Cu3PtMg4 [P4/mmm, no. 123] / r2SCAN-L / V/N 15.3 Å3/atom
Cu6LuO8 [Fm-3m, no. 225] / GGA-PBEsol / mean density of states in a window of roughly ±0.4 eV centred on E_F 0.450 states/eV per atom / G_H 39.83 GPa / Hill-averaged Young's modulus 109.5 GPa / stiffness matrix element C11 195.3 GPa / stiffness matrix element C12 121.8 GPa / stiffness matrix element C44 42.04 GPa